{"formula": "tetragonal K2LuLaF8", "sg": "P4/mmm", "case": "2/2 superlattice", "xc": "DFT-PBEsol", "calculated band gap [eV]": 6.21}